Simulation summary

## La3As4 (P2_1/m)
r2SCAN+rVV10 results
calculated energy band gap: 0.00 eV